Computed values

Within B3LYP-D4/C-PCM with 12 explicit outer waters, [In(C5H7O2)(OH)(H2O)3]⁺ dissolved in water (octahedral, singlet, ligand bound by 2 carbonyl O; ligand, in any protonation state: acetylacetonate) is found to have a mean bond length from In to the ligand's carbonyl O of 2.174 Å, a mean bond length from In to hydroxide of 2.085 Å, a mean bond length from In to water of 2.238 Å, a number of hydrogen bonds donated to the outer waters of 6 and a number of hydrogen bonds accepted from the outer waters of 5. Within B3LYP-D4/C-PCM with 12 explicit outer waters, [In(C2H4NO2)(H2O)4]2+ (solvent: water) (octahedral, singlet, ligand bound by 1 O on N and 1 carbonyl O, protonated at amide N; ligand, in any protonation state: acetohydroxamate) is found to have a mean bond length from In to the ligand's carbonyl O of 2.189 Å, a mean bond length from In to the ligand's O on N of 2.193 Å, a mean bond length from In to water of 2.196 Å, a number of hydrogen bonds donated to the outer waters of 9 and a number of hydrogen bonds accepted from the outer waters of 2.